Tl3Ni4InO14 in R-3m, (10-14) face, spin polarisation off by r2SCAN+U => surface energy 1.85 J/m²